the study of adsorption in HSE06+D4 (starting from r2SCAN's structures) gives the (111) surface of LiCuSb in F-43m (remark: on one of two sides that nearly tie) an adsorption energy of hydrogen from HSE06 with the D4 dispersion correction of -0.32 eV.
the study of adsorption in HSE06+D4 (starting from r2SCAN+rVV10's structures) gives the La3MnGaSe7 (10-10) surface in P6_3 an adsorption energy of hydrogen from HSE06 with the D4 dispersion correction of 0.56 eV.
the study of adsorption in HSE06+D4 (starting from r2SCAN's structures) predicts that the Rh2HfGa (112) surface in I4/mmm has an adsorption energy of hydrogen from HSE06 with the D4 dispersion correction of -0.74 eV, an adsorption energy of sulfur from HSE06 with the D4 dispersion correction of -2.13 eV and a ΔE_H* − ΔE_S* at the HSE06-D4 level of 1.40 eV.
the study of adsorption in HSE06+D4 (starting from r2SCAN's structures) gives the Zr4Ni2N (111) surface in Fd-3m (remark: on one of two sides that nearly tie) an adsorption energy of hydrogen from HSE06 with the D4 dispersion correction of -1.02 eV.